Simulation summary

crystal  space group  functional  remark  result
Ca4SbAs  P4/mmm  PBEsol  -  volume 30.0 Å³/atom
CaPtZn2  P4/mmm  BLYP  doubtful  mean Fermi velocity 7.860 10⁵ m/s